Simulation summary

r2SCAN+rVV10 run on amorphous SiO2 with 4.1 OH per nm², carrying the product of O-H* + MoCp2H2 → O-MoH(C5H5)2* + H2, reaction MoH(C5H5)2* + H2 → MoH2(C5H5)2* + H* (with that H on an atom that held the fragment), 1.45 nm² supercell (remark: not checked against measurements; an approximate top, which may be no true saddle; one patch of a glass that a learned potential made; the precursor's own reaction is doubtful; the slab has a lower form) finished: transition-state energy relative to the adsorbed state = 1.22 eV, saddle-point energy relative to the isolated reactants = 1.08 eV
rev-vdW-DF2//r2SCAN+rVV10 run on Si(111) covered by 1 ML H (one per top Si atom), etch step (*Si)3SiF + HF(g) + H2O(g) → (*Si)2SiF2 + *SiH + H2O(g) (HF breaking the Si-Si back bond, with H2O as the proton's relay), 1.15 nm² surface cell (remark: r2SCAN+rVV10 missed its lab check on barriers; a lower path may exist; other bonds change too) finished: intrinsic barrier from the adsorbed state = 1.83 eV, ΔETS (relative to the separated reactants) = 1.07 eV, energy barrier of the back reaction from the adsorbed products = 1.76 eV